First-principles data

Formula, Space group, System, Theory, Remark, Formation enthalpy [eV atom⁻¹]
intermetallic La2YAg, I4/mmm, -, DFT (r2SCAN), -, -0.13
gallium indium nitride Ga5InN6, P2/m, -, PET-MAD-S 1.6 (machine-learned potential), -, -0.12
scandium ruthenium aluminum oxide Sc2RuAlO6, R-3, -, DFT (PBEsol), -, -2.70
SrY3Mg4, P4/mmm, -, mBEEF, -, -0.07
intermetallic BaAu, Pnma, -, BEEF-vdW, -, -0.80
intermetallic LaCoAl4, Cmcm, -, DFT (PBEsol), -, -0.50
cesium rubidium rhenium oxide CsRb2ReO4, I-4, -, DFT (PBEsol), -, -1.65
intermetallic TiCoPtAl, Pmma, -, r2SCAN-L, doubtful: it includes the strain energy of another functional's geometry, -0.62
strontium lead tin oxide SrPbSnO4, Cmcm, -, MACE-MPA-0 (machine-learned potential), -, -1.97
LiNaNiO2Rb, I-4m2, -, DFT (r2SCAN), -, -1.19
intermetallic Pt5Ag3, Amm2, -, DFT (PBEsol), -, -0.01
intermetallic NbRh2, Fd-3m, -, PET-OMat-S (machine-learned potential), -, -0.20
AgSbSe, Pnma, -, DFT (r2SCAN), -, -0.13
Sn3Cu2AgS8, R-3m, -, PET-OMat-S (machine-learned potential), -, -0.31
Sn3S4Te2, P3m1, -, MACE-MPA-0 (machine-learned potential), doubtful: it includes the strain energy of another functional's geometry, -0.25
iron copper bismuth oxide FeCuBi2O6, R3, -, DFT (PBEsol), not the ground state, -1.16
ordered Cs2AuP0.5Sb0.5, Amm2, -, DFT (r2SCAN), -, -0.61
intermetallic AgTi7, Fm-3m, -, vdW-DF2, doubtful: it includes the strain energy of another functional's geometry, 0.12
AsCV3, Cmcm, -, DFT (LDA), doubtful: it includes the strain energy of another functional's geometry, -0.58
La4ZnAg2Ga, R3m, R3m order with 75% unlike pairs, DFT (r2SCAN), -, -0.38
F2O, P4_2/mnm, -, HSE06+D3(BJ), doubtful: it includes the strain energy of another functional's geometry, 0.93
V2MnAl, P42/mmc, -, DFT (r2SCAN), -, -0.13
lead tin iodide Pb2SnI6, R-3m, -, DFT (r2SCAN), doubtful: it includes the strain energy of another functional's geometry, -0.85
intermetallic Co4NiCu3, R-3m, -, PET-OMat-S (machine-learned potential), -, 0.12
strontium indium tin oxide SrIn2SnO6, R-3, -, SevenNet-0 (machine-learned potential), -, -1.92
GeNi2Si3Ti3, Cm, -, DFT (r2SCAN), -, -0.66
Cr3Au, Pm-3n, -, DFT (PBEsol), -, 0.30
AlGa5N3Sb3, Cm, -, DFT (r2SCAN), doubtful: it includes the strain energy of another functional's geometry, -0.19
magnesium yttrium selenide Mg4YSe5, I4/mmm, -, hybrid DFT (HSE06), doubtful: it includes the strain energy of another functional's geometry, -1.47
BCNb6Si2, C2/m, -, TM, doubtful: it includes the strain energy of another functional's geometry, -0.73
ordered Cd0.8Zn0.2S0.2Te0.8, Cm, -, PET-OMAD-S (machine-learned potential), -, -0.42
LuRuZn4, F-43m, -, rev-vdW-DF2, doubtful: it includes the strain energy of another functional's geometry, -0.28